DD-r2SCAN gives interstitial W in monoclinic HfO2 in P21/c (net spin 0 μB at charge 0 and 1 μB at charge -1) (remark: the spin is unsure; a lower electronic state was found; from an extrapolated curve; such barriers missed their lab check, and real ones can be far lower) a classical barrier for electron capture at charge state 0 (configuration-coordinate diagram) of 0.08 eV and a Marcus-theory energy barrier to electron capture, initial charge 0 of 0.02 eV.
r²SCAN gives the P_O defect in wurtzite zinc oxide (net magnetization 0 μB (q = +7), 1 μB (q = +6)) (remark: it has rearranged away from the named sites; the same atoms are lower as another defect; an unsure charge correction; one vibration describes it poorly; one charge would lose its carrier to a band; from an extrapolated curve; such barriers missed their lab check, and real ones can be far lower) a classical barrier for electron capture at charge state +7 (configuration-coordinate diagram) of 0.43 eV, a Marcus-theory energy barrier to electron capture, initial charge +7 of 0.15 eV, a ΔEb for hole capture, q = +6 (classical, from potential energy curves along the configuration coordinate) of 0.71 eV and a nonradiative hole capture barrier in the Marcus approximation, charge state +6 before capture of 0.66 eV.
HSE06 predicts that a V_O-Sc_Hf pair in HZO (HfZrO4) in Pc (O site, 2 Hf + 1 Zr neighbours at a mean 2.11 Å, net moment 1 μB at charge 0 and 0 μB at charge -1, metastable form at charge -1) (remark: such barriers missed their lab check, and real ones can be far lower) has a classical barrier for electron capture at charge state 0 (configuration-coordinate diagram) of 0.04 eV and a Marcus-theory energy barrier to electron capture, initial charge 0 of 0.02 eV.
DD-r2SCAN predicts that interstitial H in rutile TiO2 in P42/mnm (net spin 0 μB at charge +1 and 1 μB at charge 0) (remark: depends on the cell's size; from an extrapolated curve; such barriers missed their lab check, and real ones can be far lower) has a classical barrier for electron capture at charge state +1 (configuration-coordinate diagram) of 0.09 eV and a Marcus-theory energy barrier to electron capture, initial charge +1 of 0.10 eV.